First-principles data

hexagonal Zn$_2$Y$_2$Te (space group P$\bar{6}$m2, #187) / r2SCAN / net magnetic moment: 0.0 μB/atom
TbN (100)/InP (110) stack / r2SCAN+rVV10 with HSE06 band edges (remark: 4f levels left out) / valence offset (film less substrate): 0.0284 eV / conduction offset (film less substrate): -0.624 eV
TaO$_2$ (100)/MgCN$_2$ (01$\bar{1}$2) / r2SCAN+rVV10 with HSE06 band edges (remark: this method failed a lab check: a barrier's change between two metals on one substrate) / electron barrier: 1.81 eV / hole barrier: 3.22 eV
NaHoS$_2$ (10$\bar{1}$4) grown on PtP$_2$ (100) / r2SCAN+rVV10 / work of separation: 0.779 J/m² / shortest distance across: 2.23 Å / interface dipole: -2.16 eV